DFT results

Na2Cu2ZrS4 [No. 12], (010) slab, top layer Na2Cu2ZrS4, then Na2Cu2ZrS4 by r²SCAN -> tensile surface stress averaged over directions 0.0 N/m
alpha-ZrSb2, (100) slab, top layer Sb, then Zr by r²SCAN -> tensile surface stress averaged over directions 0.7 N/m
SrCaZnAs2 [No. 36], (100) slab, top layer SrCaZnAs2, then SrCaZnAs2 by r²SCAN+rVV10 -> tensile surface stress averaged over directions 0.1 N/m
CaAs3 [No. 2], (010) slab, top layer Ca, then 2 As by r²SCAN -> tensile surface stress averaged over directions -0.5 N/m
AgCd2InSe4 [No. 121], (101) slab, top layer half a plane of Ag, then Se by r²SCAN+rVV10 -> tensile surface stress averaged over directions 0.0 N/m
W3B2 [P4/mbm], (100) surface, ending in W over B by r²SCAN -> tensile surface stress averaged over directions 4.1 N/m
GeAsTe2 [No. 47], (111) slab, top layer half a plane of GeTe, then AsTe by r²SCAN+rVV10 -> tensile surface stress averaged over directions -0.4 N/m
Zr2Co6B [Fm-3m], (111) surface, ending in ZrCo3 over B by r²SCAN -> tensile surface stress averaged over directions 1.7 N/m
Cu2MgSiSe4 [I-42m], (001) surface, ending in half a plane of Cu over 2 Se by r²SCAN -> tensile surface stress averaged over directions 0.0 N/m
SmRh2B2C [I4/mmm], (101) surface, ending in half a plane of Sm over Rh by r²SCAN -> tensile surface stress averaged over directions 1.6 N/m
Sr4ZnIn3 [No. 123], (100) slab, top layer half a plane of Sr, then ZnIn3 by r²SCAN -> tensile surface stress averaged over directions 0.4 N/m
PaN [Fm-3m], (110) surface, ending in PaN over PaN by r²SCAN -> tensile surface stress averaged over directions 2.9 N/m
Ta2As [No. 58], (010) slab, top layer Ta, then TaAs by r²SCAN -> tensile surface stress averaged over directions 2.6 N/m
Y2Pd2In [No. 127], (110) slab, top layer half a plane of In, then Y by r²SCAN -> tensile surface stress averaged over directions 1.0 N/m
NdRhSi2 [No. 63], (001) slab, top layer NdRhSi2, then NdRhSi2 by r²SCAN -> tensile surface stress averaged over directions 2.0 N/m
SbP2O6 [No. 63], (111) slab, top layer half a plane of O, then PO by r²SCAN -> tensile surface stress averaged over directions 1.4 N/m
VRh2Zn [Pmmm], (010) surface, ending in half a plane of Rh over Zn by r²SCAN -> tensile surface stress averaged over directions 2.3 N/m
Na2PdF4 [No. 14], (001) slab, top layer F, then Na by r²SCAN -> tensile surface stress averaged over directions 0.1 N/m
Zr4NbC4 [No. 87], (110) slab, top layer half a plane of Nb, then ZrC by r²SCAN -> tensile surface stress averaged over directions 0.6 N/m
ZrMnP [Pnma], (100) surface, ending in Zr over Mn by r²SCAN -> tensile surface stress averaged over directions 0.6 N/m
YTe2 [No. 129], (001) slab, top layer half a plane of Te, then Y by r²SCAN+rVV10 -> tensile surface stress averaged over directions 2.6 N/m
ordered MgTe0.25Se0.75 [No. 160], (11-20) slab, top layer Mg4TeSe3, then Mg4TeSe3 by r²SCAN+rVV10 -> tensile surface stress averaged over directions 0.2 N/m
orthorhombic Ti3Sn, (001) slab, top layer Ti3Sn, then Ti3Sn by r²SCAN -> tensile surface stress averaged over directions 1.5 N/m
HgGeSe [No. 12], (201) slab, top layer Hg, then Ge by r²SCAN+rVV10 -> tensile surface stress averaged over directions 0.2 N/m
CaRh3B2 [P6/mmm], (11-20) surface, ending in half a plane of Rh over CaRhB2 by r²SCAN -> tensile surface stress averaged over directions -0.1 N/m
BaVO3Cl [Pnma], (100) surface, ending in Ba over O by r²SCAN -> tensile surface stress averaged over directions -0.3 N/m
FeTi4S8 [No. 12], (20-1) slab, top layer half a plane of Fe, then 4 S by r²SCAN -> tensile surface stress averaged over directions -0.5 N/m
NiCu3 [Pmmm], (001) surface, ending in half a plane of Cu over Cu and Ni by r²SCAN -> tensile surface stress averaged over directions 1.8 N/m
Ba7Al10 [R-3m], (0001) surface, ending in Ba over Al by r²SCAN -> tensile surface stress averaged over directions 0.4 N/m
NaCdSb [No. 62], (001) slab, top layer Na, then Sb by r²SCAN+rVV10 -> tensile surface stress averaged over directions 0.2 N/m
CuInS2 [No. 33], (010) slab, top layer S, then CuIn by r²SCAN -> tensile surface stress averaged over directions 0.0 N/m
Tl4Ta2S11 [No. 2], (001) slab, top layer Tl, then S by r²SCAN+rVV10 -> tensile surface stress averaged over directions 0.1 N/m